Simulation summary

r²SCAN predicts that Cu substituting for Co at the coincidence interface of Si-terminated CoSi2(111) with bcc Ta(110) (energetically preferred site, coverage of one solute per 1.22 nm², surface cells matched 5:8, misorientation 24.7°, Ta in-plane strains 0.5% and -1.5%) (remark: an idealized interface, with no sites tried inside the Ta) has a shortest Cu-Si distance from the solute of 2.39 Å, a shortest Cu-Ta distance from the solute of 2.80 Å, a Bader charge of the Cu solute of -0.50 e and a Voronoi volume of the Cu solute of 13.6 Å³.
r²SCAN gives Cu substituting for Si at the (103)[010] symmetric tilt grain boundary in C11b WSi2 (most stable site, one solute atom per 1.00 nm²) a shortest Cu-Si distance from the solute of 2.55 Å, a shortest Cu-W distance from the solute of 2.65 Å, a Bader charge of the Cu solute of -0.16 e and a Voronoi volume of the Cu solute of 13.5 Å³.